Q: What does r2SCAN, against HSE06's band edges give for N on O's site in Cs4Rb2MgV2PoO8 [P-3m1]?
A: The dopant acceptor level above the VBM is 0.35 eV and the energy separation between the deepest defect level and the nearest band edge is 0.35 eV.

Q: What does the study of doping limits (r2SCAN+rVV10, against HSE06's band edges) give for Ba4SiN4 [P-43n]?
A: The E_pin(p-type) − E_VBM is 0.47 eV, the n-type doping limit (E_CBM − EF) is 1.18 eV and the larger of the n-type and p-type doping limits is 1.18 eV.

Task: estimate the DFT-r2SCAN result for NiSn(BO3)2 [R-3].
Answer: bulk modulus B0 178 GPa

Task: estimate the r2SCAN+U+rVV10 result for TlNi2GeO3(AsO4) [R-3].
Answer: calculated smallest direct gap 3.79 eV

Q: What does DFT-r2SCAN give for a (10-14) slab of Cs2KYH6 [R-3m]?
A: The surface energy is 0.24 J m⁻².

Q: What does the study of doping limits (r2SCAN+rVV10, against HSE06's band edges) give for MgGeSb2 [I-42d]?
A: The n-type doping limit (E_CBM − EF) is 0.13 eV, the E_pin(p-type) − E_VBM is -0.10 eV and the lower of the n-type and p-type doping limits is -0.10 eV.

Q: What does DFT-r2SCAN give for a (0 0 1) slab of Ba2SrH4Cl2 [I4/mmm]?
A: The surface energy is 0.21 J m⁻².

Q: What does r2SCAN+rVV10 give for CsTa4Ni20Cu4Te4 [P4/mmm]?
A: The atomic volume is 15.7 Å³/atom.